Calculated properties

When interstitial S in Ti2N (P42/mnm) (most stable site, S takes a site of N and pushes that atom out, S next to 6 Ti, host N displaced off the lattice sites, S taken from H2S with release of H2) is calculated with PBEsol on rescaled r2SCAN geometries (remark: not checked against measurements; the lowest interstitial has a host atom off its site, which may take a high barrier to reach; in the undisturbed crystal it would dissolve less, bind to vacancies more strongly and perhaps move faster), the solution energy (without zero-point energy) is -0.05 eV and the solution energy (with zero-point energy from r2SCAN) is -0.10 eV.

When Li_Ga-Cl_O in β-gallium oxide (C2/m) (charge 0, spin 1/2, on the Ga site with 4 O at a mean 1.84 Å and the O site with 3 Ga at a mean 1.91 Å, about C1 symmetry, nucleus: Ga with 6 O at 1.92 to 2.08 Å, 2.0 Å from the atom with the most spin) is calculated with PBEsol on HSE06 geometries (remark: the isotropic part lacks core polarization), the isotropic ⁶⁹Ga hyperfine coupling a is -53.9 MHz and the axial ⁶⁹Ga hyperfine coupling b (A∥ = a + 2b) is -0.39 MHz.

When CH3CHCH2* → CH2CHCH2* + H* on Si-terminated PtSi(011) (b < a < c) with 15.8 Si nm⁻² preadsorbed (1.58 nm² cell) is calculated with rev-vdW-DF2 (remark: not checked against measurements; the surface itself rearranges; the layer rearranges into a lower form than its reference; an adsorbed state may be short-lived; the search may have missed a lower arrangement of the layer), the reaction energy (each species adsorbed separately) is 0.09 eV.

We ran r2SCAN with half a core hole on an O atom (neighbours In at 2.01 Å (which has 5 O), In at 2.04 Å (5 O), In at 2.22 Å (6 O)) in amorphous In-Ga oxide (In:Ga = 1:1) (defect-free, quenched sample 7, 1 eV broadening, energy scale calibrated to ZnO's measured peak) (remark: such values missed their lab check; a learned potential made the glass) and found that its onset of the O K-edge absorption (where the cross-section reaches 0.25 Mb) is 530.77 eV, its centroid of the O K-edge absorption (over 528 to 548 eV) is 538.67 eV, its peak energy of the O K-edge absorption (1st of 3 peaks) is 532.6 eV, its peak energy of the O K-edge absorption (2nd of 3 peaks) is 539.1 eV and its peak energy of the O K-edge absorption (3rd of 3 peaks) is 544.6 eV.

We ran binary-encounter-Bethe (BEB) theory on G0W0 levels//ωB97X-D3(BJ) on gaseous HfClBr3 (name: tribromochlorohafnium) (remark: not checked against measurements) and found that its total electron-impact ionization cross section at 12 eV is 0.344 Å², its total electron-impact ionization cross section at 15 eV is 3.67 Å², its total electron-impact ionization cross section at 20 eV is 8.93 Å², its total electron-impact ionization cross section at 30 eV is 15.1 Å², its total electron-impact ionization cross section at 50 eV is 19.3 Å² and its total electron-impact ionization cross section at 70 eV is 19.7 Å².

When Zr(CH3CH(CH2)CH3)Cp2Cl adsorbed on Al-terminated D023-ZrAl3(110) is calculated with rev-vdW-DF2, the shortest bond from adsorbate Cl to surface Al is 2.52 Å, the longest Zr-C bond length within the adsorbate is 2.55 Å, the longest C-C bond length within the adsorbate is 1.53 Å and the Zr-Cl bond length within the adsorbate is 2.52 Å.

We ran r2SCAN meta-GGA on diffusion of interstitial Na in orthorhombic molybdenum mononitride (Pnma) (axes b < c < a) and found that its Bader charge of Na (at the transition state) is 0.75 e, its magnetic moment of Na (at the transition state) is 0 μB, its relaxation volume (at the transition state) is 19.1 Å³, its shortest Na-N distance (at the transition state) is 1.95 Å and its shortest Na-Mo distance (at the transition state) is 2.14 Å.

We ran RPBE on r2SCAN+rVV10 geometries on a ferroelectric Pca2_1 ZrO2(001) film sandwiched between Re(0001) electrodes under short-circuit conditions (8 cation planes thick, hcp Re strained to fit the film, abrupt single-domain model, polarization counted from cubic fluorite) (remark: not checked against measurements; the electrode is strained by up to 6.0%) and found that its out-of-plane electric field in the film (negative if it opposes the polarization) is 4.8 MV/cm.